First-principles data

Task: estimate the PBEsol result for rhombohedral Ta2WCo9 (R3m) (+1.5% uniaxial strain along [11-20], other dimensions held).
Answer: mean NN distance 2.458 Å, shortest W–X distance (X in the first shell) 2.507 Å and longest W–X distance (X = first-shell neighbor) 2.575 Å